| Crystal | Symmetry | Method | Remark | ΔEf [eV atom⁻¹] |
|---|---|---|---|---|
| Zn6S2Te3Se | P1 | optB86b-vdW | doubtful: it includes the strain energy of another functional's geometry | -0.59 |